According to vdW-DF2, YHSe2 (P21/m) has an effective mass of electrons of 1.59 m_e.
At the r2SCAN meta-GGA level, the cesium lead chloride Cs₂PbCl₆ (P-3m1) shows an effective mass of electrons of 0.73 m_e.
At the r²SCAN+D3(BJ) level, an isolated sheet of SbSe₂ (C2/m) (2-layer stack) shows an effective mass of electrons of 0.38 m_e.
At the HSE06 hybrid DFT level, Zr₃TiNi₄In₂Sb₂ (C2) (remark: doubtful) shows an effective mass of electrons of 0.39 m_e.
At the GLLB-SC level, Mo₄SeS₂Te₅ (Cm) (remark: doubtful) shows an effective mass of electrons of 0.87 m_e.
According to OFR2, Ba2Zr3O8 (C2/m) has an effective mass of electrons of 1.37 m_e.
According to DFT (PBEsol), the cesium palladium telluride Cs₂PdTe₂ (Pbam) has an effective mass of electrons of 0.57 m_e.
At the r²SCAN+rVV10+SOC level, Al₃GaP₃Sb (Amm2) shows an effective mass of electrons of 0.31 m_e.
At the rVV10 level, an isolated sheet of W₂Se₃Te (P2/m) (1L nanosheet) shows an effective mass of electrons of 0.44 m_e.
According to r2SCAN meta-GGA, the calcium zirconium tin nitride Ca₂ZrSnN₄ (P2/m) has an effective mass of electrons of 0.42 m_e.
According to TM, AlInGe₂O₇ (Imma) has an effective mass of electrons of 0.24 m_e.
At the r²SCAN+rVV10 level, a sheet of Mo2STe3 (Pmn21) (2 layers) shows an effective mass of electrons of 0.61 m_e.
According to r²SCAN+D3(BJ), an isolated sheet of zirconium tin sulfide ZrSnS₄ (C2/c) (1L nanosheet) has an effective mass of electrons of 0.53 m_e.
At the HSEsol level, a sheet of InSbSSe2 (P3m1) (1 layer) shows an effective mass of electrons of 0.16 m_e.
According to r²SCAN+rVV10, Pb₄CdSTe₄ (R-3m) has an effective mass of electrons of 0.19 m_e.
At the DFT (PBEsol) level, ZrGe₃O₈ (P2) shows an effective mass of electrons of 0.37 m_e.
According to r²SCAN+D4, Ga₂Te₃Se₂ (C2/m) has an effective mass of electrons of 0.38 m_e.
At the MS0 level, the tin lead oxide Sn₃PbO₈ (Pm) shows an effective mass of electrons of 0.16 m_e.
At the TASK level, Sc3Cu2AgSe6 (P-31m) shows an effective mass of electrons of 0.51 m_e.
At the mTASK level, ZrTeSe₄ (P2/m) (remark: doubtful) shows an effective mass of electrons of 0.39 m_e.
At the OFR2 level, the rubidium lithium arsenide Rb₂LiAs (Cmcm) shows an effective mass of electrons of 0.18 m_e.
At the TASK level, SiGeSb₂Se₆ (R3) shows an effective mass of electrons of 0.21 m_e.
At the DFT (PBEsol) level, the indium aluminum antimonide InAl₄Sb₅ (I-4) (remark: doubtful) shows an effective mass of electrons of 0.16 m_e.
According to DFT (PBEsol), Ag₄SiGeS₆ (P2₁) has an effective mass of electrons of 0.21 m_e.
At the r2SCAN meta-GGA level, the strontium molybdenum tungsten oxide Sr₂MoWO₈ (I-4m2) shows an effective mass of electrons of 1.35 m_e.
At the r2SCAN meta-GGA level, CdZn₄Se₄Te (I-4m2) shows an effective mass of electrons of 0.11 m_e.
According to r²SCAN+D4, MgAg2SiS4 (I-42m) has an effective mass of electrons of 0.25 m_e.
At the rVV10 level, an isolated sheet of SnH₂F₂ (P2₁) (1L nanosheet) (remark: doubtful) shows an effective mass of electrons of 0.94 m_e.
According to DFT (PBEsol), the gallium aluminum arsenide GaAl₇As₈ (Pmm2) (remark: doubtful) has an effective mass of electrons of 0.33 m_e.
According to DFT (PBEsol), the silver zinc aluminum telluride AgZnAlTe₃ (P1) has an effective mass of electrons of 0.09 m_e.
At the r2SCAN meta-GGA level, AgCuGa₂Te₃Se (P1) shows an effective mass of electrons of 0.07 m_e.
At the HISS level, an isolated sheet of PbBi₂Po₄ (R-3m) (1L nanosheet) shows an effective mass of electrons of 0.07 m_e.